Computed values

1. ordered W0.75Mo0.25O3 [Pmm2], -1% (010) biaxial strain: r²SCAN cell volume per atom 13.9 Å³/atom
2. Pd3Sb [Pm-3m], with the lattice vectors of Ni3Sb: MS-PBEl near-Fermi-level density of states (DOS, window half-width ≈ 0.2 eV) 0.516 states/eV per atom, average Fermi velocity 4.882 10⁵ m/s
3. RuO4 [C2/c], -1% biaxial strain in the (100) plane: HSE06+D3(BJ) CBM effective mass 2.16 mₑ
4. PdAg2O2 [Immm], -2% (010) biaxial strain: r²SCAN lowest optical phonon frequency at Γ (imaginary shown as negative) 31.57 cm⁻¹